First-principles data

We ran PBEsol on monoclinic Co$_2$NiPtSi$_4$ (space group Pm) (under biaxial strain of -1.5% in the (001) plane) and found that its density of states within about 0.2 eV of the Fermi level is 0.263 states/eV per atom, its energy relative to the unstrained cell is 6.541 meV/atom and its mean in-plane stress, positive in tension is -5.648 GPa.

When trigonal ordered Hf$_{1.5}$Zr$_{1.5}$C$_2$ (space group P3m1) (at the lattice parameters of Hf$_3$Ti$_3$C$_4$) is calculated with PBEsol, the density of states within about 0.2 eV of the Fermi level is 0.175 states/eV per atom.

When trigonal CoNiPd (space group P$\bar{3}$m1) is calculated with PBEsol, the density of states within about 0.2 eV of the Fermi level is 1.244 states/eV per atom, the spin polarisation near the Fermi level is -71.53 % and the largest spin moment on one atom is 1.785 μB.

We ran SCAN on monoclinic AuB$_3$Sb$_3$ (space group Pm) and found that its density of states within about 0.2 eV of the Fermi level is 0.358 states/eV per atom.

When HfTiSi2 (space group Pmc21) is calculated with revTPSS, the density of states within about 0.2 eV of the Fermi level is 0.262 states/eV per atom.

We ran PBE+D3(BJ)+U on a 2D sheet of CuO$_2$Sn (uniaxial Δa/a$_0$ = +2%, with a the shortest lattice vector) (remark: doubtful) and found that its density of states within about 0.2 eV of the Fermi level is 0.273 states/eV per atom and its energy relative to the unstrained cell is 2.109 meV/atom.

We ran PBEsol on Mn2SSe (space group P-6m2) (at 15 GPa) (remark: doubtful) and found that its density of states within about 0.2 eV of the Fermi level is 0.347 states/eV per atom.

We ran PBE on cubic Mo$_2$NbTi (space group Fm$\bar{3}$m) and found that its density of states within about 0.2 eV of the Fermi level is 1.089 states/eV per atom and its mean Fermi velocity is 5.087 10⁵ m/s.